{"compound": "IrMg3Ca2", "space_group": "P6_3/mmc", "system": "(10-10) surface, 15.3 Å film", "method": "mBEEF", "N(E) within ~0.2 eV of E_F [states/eV per atom]": 0.609}
{"compound": "ReBaF6", "space_group": "R-3m", "method": "PBEsol", "E_f [eV per atom]": -2.78}